When the Au/Ru metal–metal heterointerface is calculated with DFT-r2SCAN, the specific interface energy σ_int is 1.056 J m-2 and the W_sep is 2.662 J m-2.